Computed values

With r2SCAN on HSE06 geometries, we obtain for Cl on O's site next to a vacancy of O in monoclinic ZrO2 (P21/c) (charge +2, spin 1/2, on the O site with 3 Zr at a mean 2.09 Å and the O site with 3 Zr at a mean 2.09 Å, about C1 symmetry, nucleus: O with 4 Zr at 2.08 to 2.33 Å, 5.63 Å from the atom with the most spin) (remark: in a test radical the isotropic part was over 25% off the all-electron value) a ¹⁷O isotropic hyperfine coupling constant of -8.14 MHz and an A_dip(¹⁷O) (A∥ = A_iso + 2A_dip) of -1.17 MHz.
With DD-PBE0 on HSE06 geometries, we obtain for the (Zr(Hf) + Si(Hf)) complex in monoclinic hafnium oxide (charge -1, spin 1/2, about C1 symmetry, nucleus: O with 1 Si at 1.70 Å, 1 Hf at 2.12 Å and 1 Zr at 2.14 Å, 1.7 Å from the atom with the most spin) a ¹⁷O isotropic hyperfine coupling constant of -31.5 MHz, an A_dip(¹⁷O) (A∥ = A_iso + 2A_dip) of -7.72 MHz, an electric quadrupole interaction constant eQV_zz/h of O-17 of 2.48 MHz and a spin density integrated over the atom's Voronoi cell of 0.045 electrons.
With r2SCAN on HSE06 geometries, we obtain for the (Mg(Al) + Mg(Al)) complex in alpha-alumina (charge -1, spin 1/2, about C1 symmetry, nucleus: O with 3 Al at 1.84 to 1.92 Å and 1 Mg at 2.13 Å, 2.55 Å from the atom with the most spin) (remark: in a test radical the isotropic part was over 25% off the all-electron value) a ¹⁷O isotropic hyperfine coupling constant of -9.77 MHz and an A_dip(¹⁷O) (A∥ = A_iso + 2A_dip) of -10.2 MHz.